Computed values

the free ion's multiplets predicts that Ce₂Ru₂Sn (space group Cmmm, no. 65) has a free f ion's effective moment at 300 K of 2.6 μB.